First-principles data

PBEsol run on Ba2SrSnO in P4/mmm finished: atomic volume = 30.1 A^3/atom
MACE-MPA-0 (machine-learned potential) run on orthorhombic CdMg₃S₃Se in Pmmm, #47 finished: atomic volume = 19.4 A^3/atom